Compound; Case; Method; Result
intermediate in the aqueous oxidation of the Si-P bond of SiH2(OH)-PH2 (a cluster model of phosphorus-doped silicon) by H2O2 with HF; "3 further explicit waters, etchant at 1 mol/L, its parts already together, multistep oxidation; at this point: adduct"; ωB97M-V/SMD//B3LYP-D4; "Wiberg bond order between the central Si and the leaving P 0.96; net atomic charge of the silicon centre from intrinsic atomic orbitals 0.97 e; leaving P atom charge (IAO) -0.17 e"
the first transition state in the aqueous oxidation of the Si-P bond of Si(OH)3-PH2 (a cluster model of phosphorus-doped silicon) by HO2⁻; "3 further explicit waters, etchant at 1 mol/L, multistep oxidation; at this point: Si-O forms"; ωB97M-V/SMD//B3LYP-D4; "Wiberg bond order between the central Si and the leaving P 0.86; net atomic charge of the silicon centre from intrinsic atomic orbitals 1.62 e; leaving P atom charge (IAO) -0.23 e; Wiberg bond index of the forming Si–O bond 0.23"